formula  symmetry  system  method  remark  result
β-SiC  -  substitutional potassium impurity at the carbon site, q = +3, no scattering by free electrons or holes  r2SCAN + T-matrix and Boltzmann transport  this method missed its lab check on dopants that give free carriers; the defect's scattering is probably a little low; may not be converged in the phonon mesh  lattice thermal conductivity at 300 K (1e17 defects/cm³) 503 W/(m K); lattice thermal conductivity at 300 K (1e18 defects/cm³) 489 W/(m K); lattice thermal conductivity at 300 K (1e19 defects/cm³) 403 W/(m K); lattice thermal conductivity at 300 K (1e20 defects/cm³) 206 W/(m K)
wurtzite AlN  -  substitutional tantalum impurity at the aluminum site, charge state +2, free-carrier scattering neglected, defect concentration 1 × 10²⁰ cm⁻³, directionally averaged  HSE06 (partly with r2SCAN force constants) + T-matrix and Boltzmann transport  the same calculation in r2SCAN missed its lab check on dopants that give free carriers; the defect's scattering is probably a little low  lattice thermal conductivity at 300 K (with only the defect's force-constant change) 234 W/(m K)
zinc indium gallium oxide ZnInGaO4  R3m  substitutional iron impurity at the gallium site, modeled as ordered, defect of charge +1 with 4 unpaired spins, ignoring phonon scattering by free carriers, mean over all directions  HSE06 (partly with r2SCAN force constants) + T-matrix and Boltzmann transport  the same calculation in r2SCAN missed its lab check on dopants that give free carriers; the defect's scattering is probably a little low; leaves out scattering by the defect's spin or reorientation; the change in the bonds probably reaches beyond the atoms calculated; the real, disordered material conducts heat much less well  lattice thermal conductivity at 300 K (1e17 defects/cm³) 25.4 W/(m K); lattice thermal conductivity at 300 K (1e18 defects/cm³) 25.4 W/(m K); lattice thermal conductivity at 300 K (1e19 defects/cm³) 25.3 W/(m K); lattice thermal conductivity at 300 K (1e20 defects/cm³) 24.4 W/(m K); lattice thermal conductivity at 300 K (1e21 defects/cm³) 19.8 W/(m K)
cubic diamond (C)  -  vanadium at a substitutional site, uncharged, spin moment 1 μB per defect, 1e20 defects per cm³  r2SCAN + T-matrix and Boltzmann transport  this method missed its lab check; leaves out scattering by the defect's spin or reorientation; rough, as its electronic state depends on the k-points  lattice thermal conductivity at 300 K (with only the defect's mass change) 705 W/(m K); lattice thermal conductivity at 300 K (with only the defect's force-constant change) 570 W/(m K)